Calculated properties

When LaNi₂P₂ in I4/mmm is calculated with PBEsol, the ρph(300 K) along the most conductive axis is 17.28 μΩ-cm, the ratio of the resistivity along the least conductive direction to that along the most conductive is 1.64 and the line resistivity at 8 nm linewidth and 300 K (square cross-section) is 30.5 μΩ-cm.
When TiP (titanium(III) phosphide) in P6₃/mmc is calculated with PBEsol, the ρph(300 K) along the most conductive axis is 21.95 μΩ-cm, the ratio of the resistivity along the least conductive direction to that along the most conductive is 1.23, the resistivity due to phonon scattering at 77 K, calculated with Ziman's formula is 1.75 μΩ-cm, the phonon-limited (1/ρ)(dρ/dT) at T = 300 K is 0.42 % per K, the Drude transport lifetime τtr at T = 300 K is 25.5 fs and the unscreened plasma energy ħω_p calculated with the PBEsol functional is 2.86 eV.
We ran PBEsol on SrPd₂P₂ in I4/mmm and found that its ρph(300 K) along the most conductive axis is 11.88 μΩ-cm, its ratio of the resistivity along the least conductive direction to that along the most conductive is 2.44, its resistivity due to phonon scattering at 77 K, calculated with Ziman's formula is 3.45 μΩ-cm, its phonon-limited (1/ρ)(dρ/dT) at T = 300 K is 0.36 % per K, its Drude transport lifetime τtr at T = 300 K is 10.1 fs and its unscreened plasma energy ħω_p calculated with the PBEsol functional is 4.97 eV.
When LaIn₃ in Pm3̄m is calculated with PBEsol, the ρph(300 K) along the most conductive axis is 16.00 μΩ-cm, the ratio of the resistivity along the least conductive direction to that along the most conductive is 1.00 and the line resistivity at 8 nm linewidth and 300 K (square cross-section) is 31.8 μΩ-cm.
We ran PBEsol on shandite-type Ni₃In₂S₂ and found that its ρph(300 K) along the most conductive axis is 26.42 μΩ-cm, its ratio of the resistivity along the least conductive direction to that along the most conductive is 1.88, its resistivity due to phonon scattering at 77 K, calculated with Ziman's formula is 4.58 μΩ-cm, its phonon-limited (1/ρ)(dρ/dT) at T = 300 K is 0.38 % per K, its Drude transport lifetime τtr at T = 300 K is 16.6 fs and its unscreened plasma energy ħω_p calculated with the PBEsol functional is 3.07 eV.
When Ti₂NH in P3m1 is calculated with r2SCAN, the ρph(300 K) along the most conductive axis is 13.14 μΩ-cm, the ratio of the resistivity along the least conductive direction to that along the most conductive is 1.25, the phonon-limited resistivity at 77 K from the Ziman formula (r2SCAN) is 0.81 μΩ-cm, the temperature coefficient of resistivity (TCR) due to electron-phonon scattering at 300 K, calculated with r2SCAN is 0.47 % per K, the r2SCAN Drude scattering time τ at 300 K is 26.1 fs and the ħω_p (r²SCAN) is 3.52 eV.
We ran PBEsol on Nb₂Ga₂C in R3̄m and found that its ρph(300 K) along the most conductive axis is 42.64 μΩ-cm, its ratio of the resistivity along the least conductive direction to that along the most conductive is 2.59 and its line resistivity at 8 nm linewidth and 300 K (square cross-section) is 55.4 μΩ-cm.
We ran PBEsol on LiTc₃Pd₂ in P6̄m2 and found that its ρph(300 K) along the most conductive axis is 18.17 μΩ-cm, its ratio of the resistivity along the least conductive direction to that along the most conductive is 4.74, its resistivity due to phonon scattering at 77 K, calculated with Ziman's formula is 3.57 μΩ-cm, its phonon-limited (1/ρ)(dρ/dT) at T = 300 K is 0.365 % per K, its Drude transport lifetime τtr at T = 300 K is 5.8 fs and its unscreened plasma energy ħω_p calculated with the PBEsol functional is 5.85 eV.
We ran PBEsol on PbThTe in I4/mmm and found that its ρph(300 K) along the most conductive axis is 9.14 μΩ-cm, its ratio of the resistivity along the least conductive direction to that along the most conductive is 8.32, its resistivity due to phonon scattering at 77 K, calculated with Ziman's formula is 2.79 μΩ-cm, its phonon-limited (1/ρ)(dρ/dT) at T = 300 K is 0.342 % per K, its Drude transport lifetime τtr at T = 300 K is 20.3 fs and its unscreened plasma energy ħω_p calculated with the PBEsol functional is 4.32 eV.
We ran PBEsol on CoBe₃Zn₂ in R3̄m and found that its ρph(300 K) along the most conductive axis is 7.31 μΩ-cm, its ratio of the resistivity along the least conductive direction to that along the most conductive is 1.56, its resistivity due to phonon scattering at 77 K, calculated with Ziman's formula is 0.84 μΩ-cm, its phonon-limited (1/ρ)(dρ/dT) at T = 300 K is 0.43 % per K, its Drude transport lifetime τtr at T = 300 K is 20.1 fs and its unscreened plasma energy ħω_p calculated with the PBEsol functional is 5.03 eV.
We ran r2SCAN on Hf₂ZrHgB₄ in P6̄m2 and found that its ρph(300 K) along the most conductive axis is 7.22 μΩ-cm, its ratio of the resistivity along the least conductive direction to that along the most conductive is 9.05, its phonon-limited resistivity at 77 K from the Ziman formula (r2SCAN) is 1.54 μΩ-cm, its temperature coefficient of resistivity (TCR) due to electron-phonon scattering at 300 K, calculated with r2SCAN is 0.399 % per K, its r2SCAN Drude scattering time τ at 300 K is 25.6 fs and its ħω_p (r²SCAN) is 4.32 eV.
When TcRh₃ in P3̄m1 is calculated with PBEsol, the ρph(300 K) along the most conductive axis is 8.32 μΩ-cm, the ratio of the resistivity along the least conductive direction to that along the most conductive is 2.12, the resistivity due to phonon scattering at 77 K, calculated with Ziman's formula is 1.18 μΩ-cm, the phonon-limited (1/ρ)(dρ/dT) at T = 300 K is 0.376 % per K, the Drude transport lifetime τtr at T = 300 K is 9.6 fs and the unscreened plasma energy ħω_p calculated with the PBEsol functional is 7.10 eV.
We ran PBEsol on Li4Ni5Al9 in P-3m1 and found that its ρph(300 K) along the most conductive axis is 6.99 μΩ-cm, its ratio of the resistivity along the least conductive direction to that along the most conductive is 1.50, its resistivity due to phonon scattering at 77 K, calculated with Ziman's formula is 0.72 μΩ-cm, its phonon-limited (1/ρ)(dρ/dT) at T = 300 K is 0.411 % per K, its Drude transport lifetime τtr at T = 300 K is 20.0 fs and its unscreened plasma energy ħω_p calculated with the PBEsol functional is 5.58 eV.
When Yb₂SnGe₂ in P4/mbm is calculated with r2SCAN, the ρph(300 K) along the most conductive axis is 38.24 μΩ-cm.
We ran PBEsol on YIr₂Ge₂ in I4/mmm and found that its ρph(300 K) along the most conductive axis is 15.50 μΩ-cm, its ratio of the resistivity along the least conductive direction to that along the most conductive is 2.63 and its line resistivity at 8 nm linewidth and 300 K (square cross-section) is 24.4 μΩ-cm.
We ran PBEsol on B2 ScPt in Pm3̄m and found that its ρph(300 K) along the most conductive axis is 19.28 μΩ-cm, its ratio of the resistivity along the least conductive direction to that along the most conductive is 1.00, its resistivity due to phonon scattering at 77 K, calculated with Ziman's formula is 4.48 μΩ-cm, its phonon-limited (1/ρ)(dρ/dT) at T = 300 K is 0.34 % per K, its Drude transport lifetime τtr at T = 300 K is 4.7 fs and its unscreened plasma energy ħω_p calculated with the PBEsol functional is 7.33 eV.
We ran PBEsol on Li₂CuSn₂ in I4₁/amd and found that its ρph(300 K) along the most conductive axis is 10.75 μΩ-cm, its ratio of the resistivity along the least conductive direction to that along the most conductive is 1.18, its resistivity due to phonon scattering at 77 K, calculated with Ziman's formula is 1.77 μΩ-cm, its phonon-limited (1/ρ)(dρ/dT) at T = 300 K is 0.37 % per K, its Drude transport lifetime τtr at T = 300 K is 15.8 fs and its unscreened plasma energy ħω_p calculated with the PBEsol functional is 5.22 eV.
When NaAgSb in P4/nmm is calculated with PBEsol, the ρph(300 K) along the most conductive axis is 18.73 μΩ-cm, the ratio of the resistivity along the least conductive direction to that along the most conductive is 2.84, the resistivity due to phonon scattering at 77 K, calculated with Ziman's formula is 5.12 μΩ-cm, the phonon-limited (1/ρ)(dρ/dT) at T = 300 K is 0.34 % per K, the Drude transport lifetime τtr at T = 300 K is 12.0 fs and the unscreened plasma energy ħω_p calculated with the PBEsol functional is 4.14 eV.
We ran PBEsol on Ti3InB in Pm-3m and found that its ρph(300 K) along the most conductive axis is 51.55 μΩ-cm, its ratio of the resistivity along the least conductive direction to that along the most conductive is 1.00, its resistivity due to phonon scattering at 77 K, calculated with Ziman's formula is 7.33 μΩ-cm, its phonon-limited (1/ρ)(dρ/dT) at T = 300 K is 0.38 % per K, its Drude transport lifetime τtr at T = 300 K is 10.1 fs and its unscreened plasma energy ħω_p calculated with the PBEsol functional is 3.07 eV.
We ran r2SCAN on LaRu₂Ge₂ in I4/mmm and found that its ρph(300 K) along the most conductive axis is 11.22 μΩ-cm.
When Li₄MgInSn₄ in P4/mmm is calculated with r2SCAN, the ρph(300 K) along the most conductive axis is 9.27 μΩ-cm, the ratio of the resistivity along the least conductive direction to that along the most conductive is 2.79, the phonon-limited resistivity at 77 K from the Ziman formula (r2SCAN) is 2.33 μΩ-cm, the temperature coefficient of resistivity (TCR) due to electron-phonon scattering at 300 K, calculated with r2SCAN is 0.35 % per K, the r2SCAN Drude scattering time τ at 300 K is 7.2 fs and the ħω_p (r²SCAN) is 7.57 eV.
When CoRhAl₂ in Fm3̄m is calculated with PBEsol, the ρph(300 K) along the most conductive axis is 4.38 μΩ-cm, the ratio of the resistivity along the least conductive direction to that along the most conductive is 1.00, the resistivity due to phonon scattering at 77 K, calculated with Ziman's formula is 0.44 μΩ-cm, the phonon-limited (1/ρ)(dρ/dT) at T = 300 K is 0.40 % per K, the Drude transport lifetime τtr at T = 300 K is 57.2 fs and the unscreened plasma energy ħω_p calculated with the PBEsol functional is 4.42 eV.
We ran PBEsol on TiSi (titanium monosilicide) in Cmcm and found that its ρph(300 K) along the most conductive axis is 13.99 μΩ-cm, its ratio of the resistivity along the least conductive direction to that along the most conductive is 1.20, its resistivity due to phonon scattering at 77 K, calculated with Ziman's formula is 1.17 μΩ-cm, its phonon-limited (1/ρ)(dρ/dT) at T = 300 K is 0.42 % per K, its Drude transport lifetime τtr at T = 300 K is 34.0 fs and its unscreened plasma energy ħω_p calculated with the PBEsol functional is 3.07 eV.
When HfTiRu₂ in Fm3̄m is calculated with PBEsol, the ρph(300 K) along the most conductive axis is 8.52 μΩ-cm, the ratio of the resistivity along the least conductive direction to that along the most conductive is 1.00, the resistivity due to phonon scattering at 77 K, calculated with Ziman's formula is 0.99 μΩ-cm, the phonon-limited (1/ρ)(dρ/dT) at T = 300 K is 0.38 % per K, the Drude transport lifetime τtr at T = 300 K is 58.0 fs and the unscreened plasma energy ħω_p calculated with the PBEsol functional is 3.15 eV.
When NbNi₃ in P6₃/mmc is calculated with PBEsol, the ρph(300 K) along the most conductive axis is 22.86 μΩ-cm, the ratio of the resistivity along the least conductive direction to that along the most conductive is 1.38, the resistivity due to phonon scattering at 77 K, calculated with Ziman's formula is 3.02 μΩ-cm, the phonon-limited (1/ρ)(dρ/dT) at T = 300 K is 0.38 % per K, the Drude transport lifetime τtr at T = 300 K is 16.3 fs and the unscreened plasma energy ħω_p calculated with the PBEsol functional is 3.45 eV.
When YCu₂Si₂ in I4/mmm is calculated with PBEsol, the ρph(300 K) along the most conductive axis is 8.70 μΩ-cm, the ratio of the resistivity along the least conductive direction to that along the most conductive is 1.09 and the line resistivity at 8 nm linewidth and 300 K (square cross-section) is 25.5 μΩ-cm.
We ran PBEsol on MgPd₂Be in P4/mmm and found that its ρph(300 K) along the most conductive axis is 3.83 μΩ-cm, its ratio of the resistivity along the least conductive direction to that along the most conductive is 1.46, its resistivity due to phonon scattering at 77 K, calculated with Ziman's formula is 0.68 μΩ-cm, its phonon-limited (1/ρ)(dρ/dT) at T = 300 K is 0.39 % per K, its Drude transport lifetime τtr at T = 300 K is 20.9 fs and its unscreened plasma energy ħω_p calculated with the PBEsol functional is 6.95 eV.
When ScBi (scandium monobismuthide) in P6₃/mmc is calculated with PBEsol, the ρph(300 K) along the most conductive axis is 18.56 μΩ-cm, the ratio of the resistivity along the least conductive direction to that along the most conductive is 1.45, the resistivity due to phonon scattering at 77 K, calculated with Ziman's formula is 3.12 μΩ-cm, the phonon-limited (1/ρ)(dρ/dT) at T = 300 K is 0.36 % per K, the Drude transport lifetime τtr at T = 300 K is 34.9 fs and the unscreened plasma energy ħω_p calculated with the PBEsol functional is 2.60 eV.
When ThS (thorium monosulphide) in P6₃/mmc is calculated with r2SCAN, the ρph(300 K) along the most conductive axis is 14.70 μΩ-cm, the ratio of the resistivity along the least conductive direction to that along the most conductive is 2.83, the phonon-limited resistivity at 77 K from the Ziman formula (r2SCAN) is 4.85 μΩ-cm, the temperature coefficient of resistivity (TCR) due to electron-phonon scattering at 300 K, calculated with r2SCAN is 0.356 % per K, the r2SCAN Drude scattering time τ at 300 K is 13.9 fs and the ħω_p (r²SCAN) is 3.70 eV.
When RaRh₂Ge₂ in I4/mmm is calculated with PBEsol, the ρph(300 K) along the most conductive axis is 12.19 μΩ-cm, the ratio of the resistivity along the least conductive direction to that along the most conductive is 2.57, the resistivity due to phonon scattering at 77 K, calculated with Ziman's formula is 3.69 μΩ-cm, the phonon-limited (1/ρ)(dρ/dT) at T = 300 K is 0.36 % per K, the Drude transport lifetime τtr at T = 300 K is 24.6 fs and the unscreened plasma energy ħω_p calculated with the PBEsol functional is 3.11 eV.
When CaMgGa₃ in I4̄m2 is calculated with PBEsol, the ρph(300 K) along the most conductive axis is 13.31 μΩ-cm, the ratio of the resistivity along the least conductive direction to that along the most conductive is 1.80 and the line resistivity at 8 nm linewidth and 300 K (square cross-section) is 30.0 μΩ-cm.
When LaCeSi4 in P6/mmm is calculated with PBEsol, the ρph(300 K) along the most conductive axis is 23.52 μΩ-cm, the ratio of the resistivity along the least conductive direction to that along the most conductive is 2.04, the resistivity due to phonon scattering at 77 K, calculated with Ziman's formula is 3.68 μΩ-cm, the phonon-limited (1/ρ)(dρ/dT) at T = 300 K is 0.39 % per K, the Drude transport lifetime τtr at T = 300 K is 11.0 fs and the unscreened plasma energy ħω_p calculated with the PBEsol functional is 3.96 eV.